Simulation summary

Crystal; Case; Theory; Remark; Result
low-density amorphous InGaZnO4 (5.53 g/cm³); "O atom (bonded to 1 In and 2 Ga; 3.21 Å from the defect) at interstitial H (charge -1; as H on metal; nearest metals In at 1.7 Å, Ga at 2.9 Å, In at 2.9 Å, Ga at 3.4 Å and Ga at 3.5 Å)"; LAK on r2SCAN geometries; "such values missed their lab check; a learned potential made the glass; usually not the lowest form at this charge; includes a lasting rearrangement of the glass"; ¹⁷O quadrupole coupling C_Q (eQV_zz/h) 3.44 MHz
amorphous HfO2 surface with an OH density of 6.7 nm⁻²; bis(cyclopentadienyl)ruthenium adsorbed, supercell area of 1.19 nm²; transition-state theory on HSE06-D3(BJ)//r2SCAN+rVV10; "not checked against measurements; one patch of a glass that a learned potential made"; "Arrhenius desorption activation energy of the intact molecule at 250 °C 1.13 eV; base-10 logarithm of the rate constant for desorption of the intact molecule in s⁻¹ at 150 °C 2.8; base-10 logarithm of the rate constant for desorption of the intact molecule in s⁻¹ at 250 °C 5.4; base-10 logarithm of the rate constant for desorption of the intact molecule in s⁻¹ at 350 °C 7.1; base-10 logarithm of the rate constant for desorption of the intact molecule in s⁻¹ at 450 °C 8.3"
the gas-phase dissociative ionization e⁻ + iPrCpH → C8H11⁺ (SMILES C[C](C)C1=CC=CC1) + H + 2 e⁻; parent molecule: 1-isopropylcyclopentadiene; B2GP-PLYP-D3(BJ)//ωB97X-D3(BJ); this method's mean absolute error is over its lab check's limit; thermodynamic threshold (T = 0 K) 9.41 eV
Br loss from SiBrI⁺ to give SiI⁺ in the gas phase; -; ωB97M-V//ωB97X-D3(BJ); not checked against measurements; dissociation energy D_0 1.71 eV
amorphous Al2O3 with 7.2 OH per nm²; full inhibitor layer of methanesulfonic acid (bound by MeSO3H + OH* → CH3SO3* + H2O), 1.11 nm² cell, 3.6 molecules per nm²; r2SCAN+rVV10; "this method missed its lab check on layers' densities and losses; one patch of a glass that a learned potential made; the slab has a lower form"; "mean reaction energy per molecule -0.99 eV; reaction energy for refilling the vacancy left by the most weakly bound molecule -0.71 eV"
CH3F adsorbed on Mo(321); -; detailed balance with unit sticking on rev-vdW-DF2; this method missed its lab check on binding energies; "lg(k_des/s⁻¹) at T = 200 °C 10.1; lg(k_des/s⁻¹) at T = 300 °C 10.8; lg(k_des/s⁻¹) at T = 400 °C 11.2"
electron-attachment-induced cleavage of vapor-phase OsOF4 into neutral OsF4 and the atomic oxygen anion; -; PBE0-D3(BJ)//ωB97X-D3(BJ); "not checked against measurements; a ground state's spin is unsure"; thermodynamic threshold (T = 0 K) 3.22 eV
an isolated pair of neutral Ga and Cs atoms; lowest electronic state found, relative to the separate atoms; scalar-relativistic CCSD(T); not checked against measurements; "E_int at R = 0.45 Å 3358.3 eV; E_int at R = 0.5 Å 2422.7 eV; E_int at R = 0.6 Å 1363.3 eV; E_int at R = 0.7 Å 815.0 eV; E_int at R = 0.8 Å 495.1 eV; E_int at R = 0.9 Å 304.2 eV"